First-principles data

Q: What does DFT-r2SCAN give for RbK2In3O6 [P-3m1]?
A: The shear modulus μ is 53 GPa and the E-modulus is 136 GPa.

Q: What does DFT-r2SCAN give for LiLu15Ti7MoO40 [#1]?
A: The shear modulus μ is 51 GPa and the E-modulus is 134 GPa.

Q: What does r2SCAN+rVV10 give for CuZnGaSi3S3 [C2/m]?
A: The shear modulus μ is 40 GPa and the E-modulus is 103 GPa.

Task: estimate the DFT-r2SCAN result for GdMg3N3 [P63/mmc].
Answer: shear modulus μ 92 GPa and E-modulus 222 GPa

Q: What does DFT-r2SCAN give for SrPbHfGeO6 [#216]?
A: The shear modulus μ is 92 GPa and the E-modulus is 237 GPa.

Task: estimate the DFT-r2SCAN result for CuAl3PN5 [#4].
Answer: shear modulus μ 121 GPa and E-modulus 305 GPa

Q: What does r2SCAN+rVV10 give for Cs2AsSe2 [C2/m]?
A: The shear modulus μ is 6 GPa and the E-modulus is 16 GPa.

Q: What does DFT-r2SCAN give for LaIrO [#63]?
A: The shear modulus μ is 38 GPa and the E-modulus is 101 GPa.